When BaSrCl<sub>4</sub> in Pmmn (SL with (m, n) = (2, 2)) is calculated with PBE, the G<sub>H</sub> is 12.08 GPa, the Young's modulus (Voigt–Reuss–Hill average) is 32.18 GPa, the Hill-averaged Poisson ratio is 0.332, the polycrystalline longitudinal elastic wave velocity v<sub>l</sub> is 3.845 km s⁻¹, the S-wave velocity of the polycrystalline material is 1.928 km s⁻¹ and the θ<sub>D</sub> from elastic constants is 204.4 K.
We ran MACE-MPA-0 (machine-learned potential) on Ti<sub>2</sub>TaNbMo<sub>4</sub> in P2<sub>1</sub>/m (SL with (m, n) = (2, 2)) and found that its G<sub>H</sub> is 65.09 GPa and its Young's modulus (Voigt–Reuss–Hill average) is 177.2 GPa.
We ran PET-OMat-S+D3(BJ) (machine-learned potential) on Ca<sub>2</sub>SrMgSi<sub>2</sub> in P2<sub>1</sub>/c (SL with (m, n) = (2, 2)) and found that its G<sub>H</sub> is 16.29 GPa, its Young's modulus (Voigt–Reuss–Hill average) is 42.54 GPa, its Hill-averaged Poisson ratio is 0.305, its polycrystalline longitudinal elastic wave velocity v<sub>l</sub> is 4.664 km s⁻¹, its S-wave velocity of the polycrystalline material is 2.469 km s⁻¹ and its θ<sub>D</sub> from elastic constants is 278.4 K.
We ran PET-OMAD-S (machine-learned potential) on PdIr in P-6m2 (SL with (m, n) = (1, 1)) and found that its G<sub>H</sub> is 94.56 GPa, its Young's modulus (Voigt–Reuss–Hill average) is 255.4 GPa and its highest zone-center phonon frequency of the computed cell is 216.3 cm⁻¹.
We ran SevenNet-0 (machine-learned potential) on In<sub>2</sub>PSb in R3m and found that its G<sub>H</sub> is 11.82 GPa, its Young's modulus (Voigt–Reuss–Hill average) is 32.16 GPa, its stiffness matrix element C11 is 54.32 GPa, its stiffness matrix element C12 is 29.09 GPa, its stiffness matrix element C13 is 28.93 GPa and its stiffness matrix element C33 is 62.48 GPa.
We ran PET-OMAD-S (machine-learned potential) on Ti2MoWCN in Imm2 (1 + 1 superlattice) and found that its G<sub>H</sub> is 91.43 GPa, its Young's modulus (Voigt–Reuss–Hill average) is 239.4 GPa, its highest zone-center phonon frequency of the computed cell is 714.9 cm⁻¹, its Hill-averaged Poisson ratio is 0.309, its polycrystalline longitudinal elastic wave velocity v<sub>l</sub> is 6.030 km s⁻¹ and its S-wave velocity of the polycrystalline material is 3.168 km s⁻¹.
We ran PET-OMat-S (machine-learned potential) on CoNiSi<sub>2</sub>Ge<sub>2</sub> in P4/mmm (SL with (m, n) = (2, 2)) and found that its G<sub>H</sub> is 42.41 GPa, its Young's modulus (Voigt–Reuss–Hill average) is 114.9 GPa, its stiffness matrix element C11 is 194.9 GPa, its stiffness matrix element C12 is 96.43 GPa, its stiffness matrix element C13 is 104.7 GPa and its stiffness matrix element C33 is 181.8 GPa.
When zinc-blende AlAs in F-43m is calculated with LDA, the G<sub>H</sub> is 42.79 GPa, the Young's modulus (Voigt–Reuss–Hill average) is 107.7 GPa, the stiffness matrix element C11 is 113.2 GPa, the stiffness matrix element C12 is 54.92 GPa and the stiffness matrix element C44 is 55.39 GPa. Measurements on AlAs (F-43m) find a shear modulus of 44 GPa, a Young's modulus of 116 GPa, a C11 of 119.9 GPa (zincblende), a C12 of 57.2 GPa (zinc blende, 300 K) and a C44 of 57.2 GPa (zinc blende, 300 K).
When Hf<sub>2</sub>GeSiS<sub>2</sub> in P-4m2 is calculated with PET-OMat-S (machine-learned potential), the G<sub>H</sub> is 84.29 GPa, the Young's modulus (Voigt–Reuss–Hill average) is 207.5 GPa, the stiffness matrix element C11 is 241.4 GPa, the stiffness matrix element C12 is 74.04 GPa, the stiffness matrix element C13 is 76.44 GPa and the stiffness matrix element C33 is 220.5 GPa.
We ran PET-OMat-S (machine-learned potential) on TaVC<sub>2</sub> in Imm2 and found that its G<sub>H</sub> is 137.0 GPa, its Young's modulus (Voigt–Reuss–Hill average) is 355.2 GPa, its highest zone-center phonon frequency of the computed cell is 648.3 cm⁻¹, its Hill-averaged Poisson ratio is 0.296, its polycrystalline longitudinal elastic wave velocity v<sub>l</sub> is 6.830 km s⁻¹ and its S-wave velocity of the polycrystalline material is 3.675 km s⁻¹.
When Ba<sub>2</sub>Sr<sub>2</sub>TeSe<sub>3</sub> in P4/mmm (SL with (m, n) = (1, 1)) is calculated with PET-OMat-S (machine-learned potential), the G<sub>H</sub> is 21.90 GPa, the Young's modulus (Voigt–Reuss–Hill average) is 54.49 GPa, the highest zone-center phonon frequency of the computed cell is 143.7 cm⁻¹, the Hill-averaged Poisson ratio is 0.244, the polycrystalline longitudinal elastic wave velocity v<sub>l</sub> is 3.728 km s⁻¹ and the S-wave velocity of the polycrystalline material is 2.170 km s⁻¹.
When CuNiInSb in P2<sub>1</sub> (SL with (m, n) = (2, 2)) is calculated with SevenNet-0 (machine-learned potential), the G<sub>H</sub> is 15.28 GPa and the Young's modulus (Voigt–Reuss–Hill average) is 43.34 GPa.
When Mo<sub>2</sub>S<sub>2</sub>TeSe in R3m (SL with (m, n) = (1, 1)) is calculated with PET-OMat-S+D3(BJ) (machine-learned potential), the G<sub>H</sub> is 36.29 GPa, the Young's modulus (Voigt–Reuss–Hill average) is 90.03 GPa, the stiffness matrix element C11 is 180.4 GPa, the stiffness matrix element C12 is 56.03 GPa, the stiffness matrix element C13 is 20.83 GPa and the stiffness matrix element C33 is 57.31 GPa.
When PbSnSSe in Pmm2 is calculated with PBE (remark: doubtful), the G<sub>H</sub> is 20.05 GPa, the Young's modulus (Voigt–Reuss–Hill average) is 51.61 GPa, the Hill-averaged Poisson ratio is 0.287, the polycrystalline longitudinal elastic wave velocity v<sub>l</sub> is 3.253 km s⁻¹, the S-wave velocity of the polycrystalline material is 1.777 km s⁻¹ and the θ<sub>D</sub> from elastic constants is 193.0 K.
We ran MACE-MPA-0 (machine-learned potential) on BaSrCd<sub>4</sub>As<sub>4</sub> in P-3m1 (SL with (m, n) = (1, 1)) and found that its G<sub>H</sub> is 24.96 GPa, its Young's modulus (Voigt–Reuss–Hill average) is 64.02 GPa, its stiffness matrix element C11 is 91.91 GPa, its stiffness matrix element C12 is 34.48 GPa, its stiffness matrix element C13 is 30.23 GPa and its stiffness matrix element C33 is 72.22 GPa.
When HfTiGe<sub>2</sub>Si<sub>2</sub> in P2 (SL with (m, n) = (2, 2)) is calculated with PET-OMat-S (machine-learned potential), the G<sub>H</sub> is 86.81 GPa and the Young's modulus (Voigt–Reuss–Hill average) is 210.3 GPa.
We ran SevenNet-0+D3(BJ) (machine-learned potential) on α-BeCl2 in Ibam and found that its G<sub>H</sub> is 6.79 GPa, its Young's modulus (Voigt–Reuss–Hill average) is 16.50 GPa and its Hill-averaged Poisson ratio is 0.215.
We ran EAM (force field) on CoPt2Ni in Pmmm and found that its G<sub>H</sub> is 60.90 GPa, its Young's modulus (Voigt–Reuss–Hill average) is 167.5 GPa, its highest zone-center phonon frequency of the computed cell is 245.0 cm⁻¹, its Hill-averaged Poisson ratio is 0.375, its polycrystalline longitudinal elastic wave velocity v<sub>l</sub> is 4.294 km s⁻¹ and its S-wave velocity of the polycrystalline material is 1.919 km s⁻¹.
We ran MACE-MPA-0 (machine-learned potential) on FeCo<sub>2</sub>Ni in P4/mmm and found that its G<sub>H</sub> is 78.97 GPa, its Young's modulus (Voigt–Reuss–Hill average) is 205.9 GPa, its stiffness matrix element C11 is 241.3 GPa, its stiffness matrix element C12 is 154.2 GPa, its stiffness matrix element C13 is 143.8 GPa and its stiffness matrix element C33 is 211.7 GPa.
We ran EAM (force field) on FeCoPt3PdNi2 in Pmm2 (1 + 1 superlattice) and found that its G<sub>H</sub> is 59.04 GPa, its Young's modulus (Voigt–Reuss–Hill average) is 161.9 GPa and its highest zone-center phonon frequency of the computed cell is 252.8 cm⁻¹.
When Li<sub>2</sub>VS<sub>2</sub> in Fmm2 is calculated with SevenNet-l3i5 (machine-learned potential), the G<sub>H</sub> is 16.90 GPa, the Young's modulus (Voigt–Reuss–Hill average) is 44.53 GPa and the highest zone-center phonon frequency of the computed cell is 473.0 cm⁻¹.
We ran PET-OMat-S+D3(BJ) (machine-learned potential) on In<sub>2</sub>Al<sub>2</sub>SSe<sub>3</sub> in P3m1 and found that its G<sub>H</sub> is 17.53 GPa, its Young's modulus (Voigt–Reuss–Hill average) is 44.64 GPa, its stiffness matrix element C11 is 80.68 GPa, its stiffness matrix element C12 is 25.80 GPa, its stiffness matrix element C13 is 14.16 GPa and its stiffness matrix element C33 is 43.20 GPa.
When Cd<sub>2</sub>Zn<sub>2</sub>S<sub>3</sub>Te in Pmm2 is calculated with PET-MAD-S 1.6+D3(BJ) (machine-learned potential), the G<sub>H</sub> is 22.02 GPa and the Young's modulus (Voigt–Reuss–Hill average) is 59.01 GPa.
We ran SevenNet-l3i5 (machine-learned potential) on Li<sub>2</sub>VSeS in Cmm2 (SL with (m, n) = (2, 2)) and found that its G<sub>H</sub> is 17.26 GPa and its Young's modulus (Voigt–Reuss–Hill average) is 45.22 GPa.